Calculated properties

1. the gas-phase ligand exchange TaH2(CH3O)3 + AlH3 → TaH3(CH3O)2 + AlH2(CH3O): r2SCAN-D4//ωB97X-D3(BJ) (remark: not checked against measurements) enthalpy of reaction at 298 K 16.0 kJ/mol
2. the gas-phase protolysis Al(CH3)3 + CH3CH2OH → Al(CH3CH2O)(CH3)2 + CH4: PW6B95-D3(BJ)//ωB97X-D3(BJ) enthalpy of reaction at 298 K -148.4 kJ/mol
3. reaction Si(OCH3)4(g) + SiH3N(CH3)2(g) → Si(N(CH3)2)(OCH3)3(g) + SiH3OCH3(g) (ligand exchange): PBE0-D3(BJ)//ωB97X-D3(BJ) (remark: not checked against measurements) enthalpy of reaction at 298 K 5.9 kJ/mol